DFT results

| compound | symmetry | case | functional | shortest distance between the two Ca atoms [Å] |
|---|---|---|---|---|
| Sr₇CaSb₂As₂ | Immm | two solute atoms near each other | r²SCAN | 3.551 |